Computed values

Formula & Symmetry & Case & Method & Remark & Result \\
\hline
non-crystalline In–Ga–Zn oxide with [In]:[Ga]:[Zn] = 1:3:6 & - & O atom (bonded to 1 In, 1 Ga and 1 Zn; to 1 In, 1 Ga and 2 Zn without the defect; 1.62 Å from the defect) at interstitial H (charge -1; as a hydroxyl; nearest metals Zn at 2.4 Å, Zn at 2.4 Å, Zn at 2.6 Å, Ga at 2.7 Å and Ga at 2.8 Å) & HSE06 on r2SCAN geometries & such values missed their lab check; a learned potential made the glass; metals trap two of the electrons, and in HSE06 such forms are almost never as stable as charge +1; includes a lasting rearrangement of the glass; the sign means little, as η is near 1 & ¹⁷O QCC (C_Q) 4.05 MHz \\
one Ga atom on free-standing pristine monolayer h-BN & - & at the transition state for passing through & r2SCAN+rVV10 & - & distance from the sheet's mid-plane 0.90 angstrom; net atomic charge of Ga from Bader analysis 1.09 e; Hirshfeld magnetic moment of Ga 0.16 Bohr magnetons; total spin moment M$_{tot}$ 1 Bohr magnetons; d$_{min}$(Ga–N) 1.91 angstrom; d$_{min}$(Ga–B) 1.99 angstrom \\
amorphous SiO$_2$ with 4.1 OH/nm² & - & tetrakis(dimethylamido)hafnium adsorbed on a full inhibitor layer of butanoic acid (bound by nPrCOOH + OH* → C4H7O2* + H2O; 3.4 per nm²), less one molecule per cell,, 1.45 nm² cell & transition-state theory on HSE06-D3(BJ)//r2SCAN+rVV10 & not checked against measurements; one patch of a glass that a learned potential made; the slab has a lower form; with estimated vibrations & log10 of the rate coefficient for molecular desorption in s⁻¹ at 150 °C 12.7 \\
gaseous Si(OMe)2⁺ & - & doublet, cation of: dimethoxosilicon & ωB97X-D3(BJ) & - & zero-point vibrational energy 2.330 eV \\
Ta at the Σ9 symmetric tilt boundary with GB plane (221) and tilt axis [1$\bar{1}$0] in bcc Mo & - & substituting for Mo 1.1 Å from the boundary plane, one solute atom per 0.89 nm² & r2SCAN meta-GGA & this method missed its lab check & segregation energy ΔE$_{seg}$ from a bulk Mo substitutional site (negative if bound) -0.03 eV \\
BaRu2Ge2 & Fddd & r2SCAN structure, axes a < b < c & PBEsol + Boltzmann transport with a constant mean free path & the same calculation in r2SCAN missed its lab check; the mean Hall coefficient's sign depends on the scattering that is assumed; so anisotropic that a polycrystal's value can lie far from the mean & ordinary low-field Hall coefficient R$_H$ for B ∥ a at 295 K (negative for electrons) 31.7 ×10⁻¹⁰ m³/C; ordinary R$_H$ (B ∥ b, B → 0, 295 K) -8.76 ×10⁻¹⁰ m³/C; normal Hall coefficient at 295 K in a weak magnetic field parallel to c (negative for n-type conduction) -6.08 ×10⁻¹⁰ m³/C; orientationally averaged weak-field ordinary Hall coefficient at 295 K 5.61 ×10⁻¹⁰ m³/C \\
InGaZnO$_4$ in the amorphous state & - & O atom (bonded to 1 In, 1 Ga and 2 Zn at 1.84 to 2.33 Å), defect-free, quenched sample 2 & LAK on r2SCAN geometries & such values missed their lab check; a learned potential made the glass & ¹⁷O QCC (C_Q) -2.64 MHz \\
InAl$_7$N$_8$ & #8 & $\mathrm{W_{Al}}$ defect, an ordered alloy, on the 4b site with 4 N neighbours at a mean 1.90 Å & DD-RSH-CAM & spin-orbit coupling matters here, and is left out; less sure for a partly filled d or f shell & (+3/+2) thermodynamic transition level above the valence band edge 1.99 eV; (+3/+2) thermodynamic transition level below the conduction band edge 3.23 eV; (+2/+1) thermodynamic transition level above the valence band edge 2.60 eV; (+2/+1) thermodynamic transition level below the conduction band edge 2.63 eV; (+1/0) thermodynamic transition level above the valence band edge 4.14 eV; donor ionization energy (+1/0) 1.09 eV \\
bare W(110) surface & - & HfCl4 adsorbed on a full inhibitor layer of tris(dimethylamino)(methyl)silane (bound by SiMe(NMe2)3 → SiC5H15N2* + C2H6N*; 1.3 per nm²), less one molecule per cell,, 1.48 nm² cell & r2SCAN+rVV10 & not checked against measurements & adsorption energy of the intact molecule, negative when bound -3.25 eV \\
neutral Be atom interacting with a neutral K atom in vacuum & - & lowest electronic state found, spin-unrestricted & scalar-relativistic LDA & unlike r2SCAN's & net number of unpaired electrons at 0.4 Å 1; net number of unpaired electrons at 0.7 Å 1; net number of unpaired electrons at 1.1 Å 1; net number of unpaired electrons at 1.2 Å 1; net number of unpaired electrons at 1.3 Å 1; net number of unpaired electrons at 1.4 Å 1 \\
reactant complex of the gas-phase ligand exchange Cu(Me-amd) + BH3 → CuH + BH2N(C(CH3)(NCH3))(CH3) & - & singlet; Me-amd: N,N'-dimethylacetamidinate & PW6B95-D3(BJ)//ωB97X-D3(BJ) & not checked against measurements & enthalpy relative to the separated reactants at 298 K -115.5 kJ mol⁻¹ \\
reaction Ru(CH2CHCH2)2(cod)* + O* → Ru(CH2CHCH2)(CH2CCH2)(cod)* + OH* on Ru(0001) & - & cod: 1,5-cyclooctadiene & optB88-vdW//rev-vdW-DF2 & the same calculation in rev-vdW-DF2 missed its lab check & E$_{TS}$ − E$_{IS}$, with the reactants adsorbed separately as the initial state 1.48 eV \\
non-crystalline In–Ga–Zn oxide with [In]:[Ga]:[Zn] = 3:1:1 & - & O atom (bonded to 3 In; 2.66 Å from the defect) at an O vacancy holding one H (charge -1; as H on metal; the missing O was bonded to 3 In; nearest metals In at 1.8 Å, In at 2.0 Å, In at 2.5 Å, Zn at 2.6 Å and In at 3.6 Å) & r2SCAN meta-GGA & not checked against measurements; a learned potential made the glass; metals trap two of the electrons, and in HSE06 such forms are almost never as stable as charge +1; without the cell's charged background, about 0.2 eV higher per unit of positive charge; with the core hole its sign may differ & O 1s binding energy shift in the initial-state approximation, relative to the O mean in the pristine film -0.31 eV; initial-state chemical shift of the O 1s XPS binding energy from the same atom's defect-free value -0.03 eV \\
second transition state in the aqueous cleavage of the Si-N bond of Si(NHSiH3)2(NH2)-NHSiH3 (a cluster model of silicon nitride) by HF with H3O⁺ & - & 3 further explicit waters, etchant at 1 mol/L, its parts already together, associative path; at this point: H transfer & ωB97M-V/SMD//B3LYP-D4 & - & Wiberg bond index of the Si–N bond to the leaving group 0.62; IAO atomic charge at the Si centre 1.75 e; leaving N atom charge (IAO) -1.07 e \\
clean GaAs (110) & - & reaction AsH3(g) → AsH2* + H* (dissociative adsorption; AsH2 goes to the Ga atom and H to the As atom) at two top atoms that surface each other across a trough (bare Ga and bare As), 1.35 nm² cell & RPBE//r2SCAN+rVV10 & r2SCAN+rVV10 missed its lab check on barriers & E$_a$ from the adsorbed state 0.47 eV; E$_{TS}$ − E(separated reactants) 0.44 eV; reverse barrier height E$_b$,rev 0.27 eV \\
clean (0001)-oriented α-Al$_2$O$_3$ surface & - & O atom (in C5HF6O2; bonded to C, and to Al of the surface; one of 2 alike) of reacted hexafluoroacetylacetone (enol) (split into C5HF6O2 (on Al) and H (on O)), coverage 0.73 per nm² & r2SCAN ΔSCF on r2SCAN+rVV10 geometries & not checked against measurements; other products may be lower; less sure, as electrons probably drifted into a level that the hole pulls down & core-level O 1s binding-energy shift (relative to O bonded to C in gaseous Hhfac) -0.39 eV; final-state (screening) part of the O 1s shift (relative to O bonded to C in gaseous Hhfac) -0.84 eV \\